Simulation summary

At the DFT (r2SCAN) level, Mg2Lu (space group Fd-3m) shows an atomic volume of 24.7 Å³/atom.